Simulation summary

Task: estimate the SevenNet-0 (machine-learned potential) result for LaLuSc2O6 (No. 164).
Answer: volume 14.3 Å^3/atom

Task: estimate the DFT-r2SCAN result for TaWN2 (No. 25) (Pmm2 atomic arrangement with 33% mixed pairs).
Answer: DOS within ~0.4 eV of E_F 0.367 states/eV per atom